Within r²SCAN, ZrIrGe (space group Pnma) is found to have a density of electronic states g(E) within roughly 0.4 eV on either side of the Fermi level of 0.521 states/eV per atom, a Voigt–Reuss–Hill shear modulus of 97.49 GPa, a VRH-averaged elastic modulus E of 251.5 GPa, an isotropic Poisson ratio (VRH) of 0.290, a speed of sound (longitudinal, polycrystalline) of 5.296 km s⁻¹ and a polycrystalline transverse sound velocity of 2.881 km s⁻¹.

Br6CaTh (space group Pmma, #51) was studied in DFT-LDA, where its direction-averaged hole mass m_h (harmonic mean) equals 0.917 mₑ.

Within GGA-PBEsol, a neutral P antisite on the Ga site (P_Ga) in rock-salt GaP (32-atom cell) is found to have a density of electronic states g(E) within roughly 0.4 eV on either side of the Fermi level of 0.434 states/eV per atom.

Cu substituting for vanadium (Cu_V) in B2 RuV (space group Pm-3m, #221) (6.25% Cu) was studied in HSE, where its density of electronic states g(E) within roughly 0.4 eV on either side of the Fermi level equals 0.839 states/eV per atom.

HfMoN3Zr (space group P6_3mc, #186) was studied in r²SCAN, where its length of lattice vector a equals 3.049 Å and its lattice parameter c equals 16.64 Å.

Au3Rh2Zn4 (space group P-3m1, #164) was studied in r2SCAN+SOC, where its calculated VBM–CBM gap equals 0.00 eV.

A (100)-oriented surface of Pb2SSe2Sn (space group Imm2, #44) (8.5 Å film) was studied in MS-PBEl, where its valence band maximum below the vacuum level equals 4.37 eV.

A film with its surfaces parallel to the (10-11) planes of Cl6HfRb2 (about 12 Å thick ({111} on the underlying cubic axes)) was studied in mTASK, where its EA equals 1.63 eV.

Within DFT-LDA, a neutral In vacancy (6-fold site) in MnSnIn4S8 (space group R3m) (28-atom cell) (remark: not the ground state) is found to have a density of electronic states g(E) within roughly 0.4 eV on either side of the Fermi level of 0.290 states/eV per atom, an electron spin polarization in an energy window around E_F of -16.63 %, a total magnetization of the cell of 6.439 μ_B and a highest spin moment of any atom of 3.158 μ_B.

A neutral interstitial O atom (O_i) in CaF12Sb2 (space group C2, #5) (45-atom cell) was studied in HISS, where its calculated maximum gap around the Fermi energy equals 6.919 eV and its calculated occupied-unoccupied gap equals 6.919 eV.

As2GaIn5P4 (space group P3m1, #156) was studied in MS0, where its calculated maximum gap around the Fermi energy equals 0.505 eV and its calculated occupied-unoccupied gap equals 0.505 eV.

Pb substituting for Al (Pb_Al) (next to 6 Al, 4 Co and 4 Cu) in Al5CoCu2Ni2 (space group P4mm, #99) (1 in 20) was studied in r²SCAN, where its length of lattice vector a equals 2.913 Å, its lattice parameter c equals 14.67 Å, its average distance from the dopant site to its 14 nearest neighbors equals 2.795 Å and its relative change in mean atomic volume equals 2.499 %.

Within optB88-vdW, a neutral Zn antisite on the Pt site (Zn_Pt) in MgPt2SrZn (space group I-4m2, #119) (25-atom cell) is found to have a density of electronic states g(E) within roughly 0.4 eV on either side of the Fermi level of 0.383 states/eV per atom.

Within GGA-PBEsol, BeCdSe2 (space group Pmn2_1, #31) (remark: doubtful) is found to have a direction-averaged hole mass m_h (harmonic mean) of 0.714 mₑ.

Within HSE, BiCs6SbTe6 (space group R3m, #160) is found to have a conduction-band effective mass of 0.51 mₑ.

Ca2SOCl2 (space group C2) was studied in r2SCAN+D3(BJ), where its mean atomic volume equals 22.3 Å3/atom.

The (001) surface of Rh8Sn (space group I4/mmm) (3.8 Å film) was studied in GGA-PBEsol, where its WF equals 5.11 eV.

Within GGA-PBEsol, a (110)-oriented surface of In4La5Sr (space group P4/mmm, #123) (8.3 Å film) is found to have a surface formation energy of 0.77 J/m^2.

Within r2SCAN+rVV10, Zn substituting for Co (Zn_Co) in Co4PdSe8 (space group I-4m2, #119) (1 in 8) (remark: doubtful: it includes the strain energy of another functional's geometry) is found to have a substitution energy E_sub of 0.52 eV.

Cu substituting for Co (Cu_Co) in CoSn2 (space group I4/mcm, #140) (1 in 8) was studied in r²SCAN, where its substitution energy E_sub equals 0.18 eV.

Cs2Rh2S3Se (space group Cm, #8) was studied in GGA-PBEsol (remark: doubtful), where its direction-averaged hole mass m_h (harmonic mean) equals 0.921 mₑ.

A neutral missing Cu atom (v_Cu) (site 2 of 4) in Cu9Pd2Pt (space group P4/mmm, #123) (48-atom cell) was studied in r²SCAN, where its density of electronic states g(E) within roughly 0.4 eV on either side of the Fermi level equals 0.380 states/eV per atom.

A (0001)-oriented surface of Al4CoPt2 (space group R-3m, #166) (13.5 Å film) was studied in LDA (VWN), where its calculated VBM–CBM gap equals 0.00 eV.

Within rev-vdW-DF2, Al2GaInO6 (space group C2/c, #15) (remark: doubtful: it includes the strain energy of another functional's geometry) is found to have a ΔE_f of -2.48 eV/atom.

Within HSE, a film with its surfaces parallel to the (110) planes of Au8Cu2Mn (about 8 Å thick (on the ordered crystal's own axes), with Ag for the outermost Au) is found to have a calculated VBM–CBM gap of 0.00 eV.

A neutral V-on-Zn antisite in VMn2Zn (space group P4/mmm) (32-atom cell) was studied in GGA-PBEsol (remark: doubtful), where its density of electronic states g(E) within roughly 0.4 eV on either side of the Fermi level equals 0.633 states/eV per atom, its electron spin polarization in an energy window around E_F equals -44.09 %, its total magnetization of the cell equals 19.34 μ_B and its highest spin moment of any atom equals 1.770 μ_B.

Within r2SCAN+SOC, AlCu2Ta (space group P4mm, #99) is found to have a density of electronic states g(E) within roughly 0.2 eV on either side of the Fermi level of 0.360 states/eV per atom and an average band velocity magnitude at E_F of 6.130 10⁵ m/s.

CaSbSr (space group I4/mmm, #139) was studied in r2SCAN+D3(BJ)+SOC, where its calculated direct band gap equals 0.394 eV.

Within r2SCAN+rVV10, MoPtSe8VW (space group P2, #3) is found to have a R(589 nm) of 38.39 %, a real refractive index (589 nm) of 3.354, a k at 589 nm of 1.679, a real refractive index (193 nm) of 1.589 and a k at 193 nm of 1.847.

Within HSE03+SOC, a (010)-oriented surface of AsAuTe (space group Cm, #8) (10.0 Å film) (remark: doubtful: it includes the strain energy of another functional's geometry) is found to have a surface formation energy of 0.70 J/m^2.

TiPt7 (space group I4/mmm) was studied in SG4 (remark: doubtful: it includes the strain energy of another functional's geometry), where its ΔE_f equals -0.47 eV/atom.

Within GGA-PBEsol, a (010)-oriented surface of Ba2O6SrTa (space group C2/m, #12) (12.1 Å film) is found to have a density of electronic states g(E) within roughly 0.2 eV on either side of the Fermi level of 1.042 states/eV per atom.